* trigonal SrY₂S₃ (P3̄m1, trigonal), P3m1 atomic arrangement with 33% mixed pairs: DFT-HSE06 (remark: doubtful: a label or description may not fit the structure that was computed) DOS near EF (about ±0.4 eV) 0.291 states/eV per atom
* tetragonal Os₂PO₅ (I4₁/amd, tetragonal): DFT-r2SCAN DOS near EF (about ±0.4 eV) 0.092 states/eV per atom
* ScNb2O6 (P-1): DFT-PBEsol DOS near EF (about ±0.4 eV) 0.389 states/eV per atom, ΔE relative to the P21/c configuration 8.097 meV per atom
* trigonal TaMo₂O₈ (P3̄m1, trigonal): mTASK DOS near EF (about ±0.4 eV) 0.281 states/eV per atom
* orthorhombic Ti₂TaNbO₈ (Pnc2, orthorhombic), pressurized to 12 GPa: DFT-PBEsol DOS near EF (about ±0.4 eV) 0.572 states/eV per atom, spin polarisation near the Fermi level 22.38 %, highest spin moment of any atom 0.323 μ_B
* Y3ScGa2Se6 (Cm): DFT-HSE06 DOS near EF (about ±0.4 eV) 0.399 states/eV per atom
* orthorhombic Sr₂Bi₂S₇ (Imma, orthorhombic), pressurized to 2 GPa: HLE17 (remark: doubtful) DOS near EF (about ±0.4 eV) 0.245 states/eV per atom
* monoclinic Zr₄HfCrN₆ (C2/m, monoclinic): DFT-r2SCAN DOS near EF (about ±0.4 eV) 0.281 states/eV per atom, spin polarisation near the Fermi level -18.47 %, highest spin moment of any atom 1.776 μ_B